Computed values

Crystal	Space group	Method	Result
Pd₂AsTe	P6̄m2	r2SCAN	total DOS at the Fermi energy calculated with SOC 0.51 per eV per atom
K₂InAsCl₆	R3	r2SCAN+rVV10	effective mass of electrons 0.66 m_0
Ba₃Zn₅In₂O₁₁	F4̄3m	r2SCAN	Pugh's ratio B/G 2.39; longitudinal wave speed c_L 5.25 km s⁻¹; transverse acoustic velocity 2.72 km s⁻¹; average speed of sound 3.04 km s⁻¹; θ_Debye 374 K; minimum lattice thermal conductivity 1.0 W/m-K
Hg₂V₃Br₈	C2/m	r2SCAN+U+rVV10	Hg 5d projected DOS at the Fermi level (states/eV per Hg atom) 0.004; V 3d projected DOS at the Fermi level (states/eV per V atom) 0.84; Br 4p projected DOS at the Fermi level (states/eV per Br atom) 0.084